Compound & Space group & Functional & Conductivity mass with 10²¹ holes per cm³ at 600 K [mₑ] & Seebeck coefficient with 10²¹ holes per cm³ at 600 K from the bands alone [μV/K] & Ratio of the best axis's peak power factor with electrons at 600 K to the worst axis's at that doping & Ratio of the best axis's peak power factor with holes at 600 K to the worst axis's at that doping & Complexity factor with 10²¹ electrons per cm³ at 600 K & Complexity factor with 10²¹ holes per cm³ at 600 K \\
\hline
monoclinic Li$_3$Ta$_3$W$_2$Fe$_5$Ge$_5$ & #5 & Boltzmann transport at a constant relaxation time (r²SCAN's bands fitted to HSE06's, with spin-orbit coupling) & 1.20 & 147 & 1.4 & 2.2 & 0.5 & 3.9 \\
monoclinic Cs$_3$GeTe$_3$ & #15 & Boltzmann transport at a constant relaxation time (r²SCAN's bands fitted to HSE06's, with spin-orbit coupling) & 8.90 & 110 & 2.6 & 2.8 & 0.1 & 0.1 \\
monoclinic calcium silver tantalum oxide (Ca$_2$AgTaO$_6$) & #11 & Boltzmann transport at a constant relaxation time (r²SCAN's bands fitted to HSE06's, with spin-orbit coupling) & 2.60 & 193 & 384.4 & 13.3 & 1.3 & 2.3 \\